First-principles data

Ca2GeO4(010) [Pnma]/CaF2(110) [Fm-3m] interface / r2SCAN+rVV10 / ideal work of separation 1.10 J m⁻² / shortest film–substrate distance 2.21 Å / interface dipole potential 0.605 eV
NdB6(111) [Pm-3m]/YPd3(111) [Pm-3m] interface / r2SCAN+rVV10 / ideal work of separation 3.65 J m⁻² / shortest film–substrate distance 2.27 Å / interfacial contact potential 0.00589 eV
P-62m CaAgP(10-10) on Pm-3m BaSnO3(100) / r2SCAN+rVV10 / ideal work of separation 2.18 J m⁻² / shortest film–substrate distance 2.30 Å / interface dipole potential -1.25 eV
MoTe2(0001) [P63/mmc]/SnS2(0001) [P-3m1] interface / r2SCAN+rVV10 / ideal work of separation 0.304 J m⁻² / shortest film–substrate distance 3.80 Å / interface dipole potential -0.569 eV
PtGe2(101) [Pnnm]/Cu(100) [Fm-3m] interface, lattice match 4 / r2SCAN+rVV10 / ideal work of separation 2.50 J m⁻² / shortest film–substrate distance 2.32 Å / interfacial contact potential 0.0168 eV
BaS(100) [Fm-3m]/CdZnTe2(001) [P-4m2] [zincblende (100)] interface / r2SCAN+rVV10 / ideal work of separation 0.673 J m⁻² / shortest film–substrate distance 2.32 Å / interface dipole potential -1.60 eV
C2/m CuAl(001) on Fm-3m Ar(110) / r2SCAN+rVV10 (remark: this method failed a lab check: work of separation) / ideal work of separation 0.112 J m⁻²
Ca4Sb2O(001) [I4/mmm]/RbBr(100) [Fm-3m] interface / r2SCAN+rVV10 / ideal work of separation 0.599 J m⁻² / shortest film–substrate distance 3.04 Å / interface dipole potential 1.55 eV
WSe2(0001) [P63/mmc]/Sr3V2O8(0001) [R-3m] interface / r2SCAN+rVV10 / ideal work of separation 0.386 J m⁻² / shortest film–substrate distance 3.32 Å / interface dipole potential 0.427 eV
Pt(111) [Fm-3m]/NbPd3(112) [I4/mmm] interface / r2SCAN+rVV10 / ideal work of separation 4.85 J m⁻² / shortest film–substrate distance 2.63 Å / interfacial contact potential 0.917 eV
TaN(100) [Fm-3m]/NaHoS2(10-11) [R-3m] interface / r2SCAN+rVV10 (remark: this method failed a lab check: work of separation) / ideal work of separation 0.922 J m⁻²
HfB12(110) [Fm-3m]/Ti2C(110) [Fd-3m] interface, lattice match 2 / r2SCAN+rVV10 / ideal work of separation 5.14 J m⁻² / shortest film–substrate distance 2.06 Å / interfacial contact potential 1.57 eV